Computed values

formula, symmetry, system, theory, remark, result, experiment
ordered ScTa0.5Nb0.5O4, P2, P2 order with 75% unlike pairs, r2SCAN, -, lattice constant a 4.822 Å; lattice constant b 5.698 Å; lattice constant c 5.114 Å; density 5.813 g/cm³; mean distance to the nearest neighbour 1.951 Å, -
CoMnO6Y2, P-6m2, -2% biaxial strain in the (11-20) plane, PBEsol, "not the ground state; doubtful: the cells may differ in a second way, such as a distortion that only some of them made, so their differences needn't come from the stated change", lattice constant a 3.483 Å; density 5.412 g/cm³; mean distance to the nearest neighbour 1.923 Å; shortest distance from O to its first shell of neighbours 1.807 Å; longest distance from O to its first shell of neighbours 2.601 Å; strain normal to the (11-20) plane 3.158 %, -
V2WO8, Cm, -, PBE+U, -, lattice constant a 19.44 Å; lattice constant b 3.772 Å; lattice constant c 3.997 Å; β of the conventional cell 90.10 °, -
ordered Hf0.5Zr0.5Ta1.5Nb0.5C3, Cm, +1.5% uniaxial strain along [001], r2SCAN, -, lattice constant a 13.93 Å; lattice constant b 3.194 Å; lattice constant c 6.516 Å; density 11.52 g/cm³; mean distance to the nearest neighbour 2.232 Å; shortest distance from Nb to its first shell of neighbours 2.225 Å, -
PdNi3Si2, P-3m1, at 3 GPa, PBE, -, lattice constant a 3.937 Å; lattice constant c 5.253 Å; density 7.976 g/cm³; mean distance to the nearest neighbour 2.381 Å; shortest distance from Si to its first shell of neighbours 2.273 Å; longest distance from Si to its first shell of neighbours 2.837 Å, -
Cr2O10Sr5V, I4mm, -, PBE+U, -, lattice constant a 5.411 Å; lattice constant c 17.64 Å, -
Ba3HfZr2O9, Cmmm, +3% biaxial strain in the (001) plane, PBEsol, -, lattice constant a 6.087 Å; lattice constant b 18.26 Å; lattice constant c 4.121 Å; density 6.649 g/cm³; mean distance to the nearest neighbour 2.275 Å; shortest distance from O to its first shell of neighbours 2.060 Å, -
Ge4PbSe3Te2, R3m, +1.2% biaxial strain in the (0001) plane, r2SCAN, -, lattice constant a 4.157 Å; lattice constant c 53.68 Å; density 6.139 g/cm³; mean distance to the nearest neighbour 2.786 Å; shortest distance from Ge to its first shell of neighbours 2.702 Å; longest distance from Ge to its first shell of neighbours 3.238 Å, -
ordered Hf0.5Ti0.5N, P4/mmm, +1% biaxial strain in the (001) plane, PBEsol, -, lattice constant a 3.127 Å; lattice constant c 4.341 Å; density 9.952 g/cm³; mean distance to the nearest neighbour 2.171 Å; shortest distance from Hf to its first shell of neighbours 2.171 Å; longest distance from Hf to its first shell of neighbours 2.211 Å, -
O3Sc2, R-3c, at 10 GPa, PBE, -, lattice constant a 5.300 Å; lattice constant c 13.99 Å; density 4.037 g/cm³; mean distance to the nearest neighbour 2.044 Å; mean distance from the Sc site to its 6 nearest neighbours 2.111 Å, "O3Sc2 (cubic, Ia-3) at ambient pressure: density = 3.864 g/cm³ (298 K)"
BiCl12Cs4Ta, R-3m, +1% biaxial strain in the (0001) plane, PBE, -, lattice constant a 7.850 Å; density 3.286 g/cm³; mean distance to the nearest neighbour 2.771 Å; shortest distance from Ta to its first shell of neighbours 2.375 Å; longest distance from Ta to its first shell of neighbours 2.375 Å; strain normal to the (0001) plane -0.815 %, -
wurtzite AlSb, -, +1.2% biaxial strain in the (11-20) plane, PBE, -, lattice constant a 4.426 Å; lattice constant c 7.320 Å; density 4.016 g/cm³; mean distance to the nearest neighbour 2.704 Å; shortest distance from Al to its first shell of neighbours 2.704 Å; longest distance from Al to its first shell of neighbours 2.730 Å, unstrained AlSb (F-43m): density = 4.26 g/cm³ (300 K)